| crystal | space group | functional | result |
|---|---|---|---|
| Na₄Zr₅S₁₁ | P2/m, #10 | DFT (PBEsol) | ρ 3.41 g/cm^3; N(EF) 0.27 per eV per atom |
| Zn₂HfTiN₄ | Pm, #6 | HSE06 hybrid DFT | calculated band gap Eg 2.66 eV |
| Na₃Mn₄AgBi₄ | I4mm, #107 | r2SCAN+rVV10 | highest magnetic moment on any atom 4.20 μ_B; saturation magnetization 0.00 T; Fermi-level spin polarization magnitude 0.0 %; magnetic energy difference ΔE = E_other − EFM (lowest-energy other order) -202 meV per magnetic atom |
| Cs2Hg2InPb | C2/m | r2SCAN meta-GGA | atomic volume 35.9 Å^3/atom |